DFT results

formula & system & theory & remark & Cl 2p3/2 BE shift (reference: Cl attached to Cl in Cl2 vapor) [eV] \\
\hline
hydroxylated monoclinic HfO2(001), with 7.6 bridging OH per nm² & Cl atom (bonded to Cl, and to Hf of the surface; accepting an H bond from O) of intact adsorbed Cl2, coverage 0.95 per nm² & HSE06 ΔSCF on r2SCAN+rVV10 geometries & not checked against measurements; less sure, as electrons probably drifted into a level that the hole pulls down & -1.75 \\